DFT results

Compound & Symmetry & System & Method & Result \\
\hline
trigonal Zr$_2$TaSiC$_4$ & P3m1 & - & AM05 & density of states within about 0.2 eV of the Fermi level 0.397 states/eV per atom \\
monoclinic Hf$_3$N$_4$ (hafnium(IV) nitride) & C2/m & -2.25% biaxial strain in the (001) plane & DFT-r2SCAN & energy relative to the unstrained cell 18.12 meV/atom; mean in-plane stress, positive in tension -10.10 GPa \\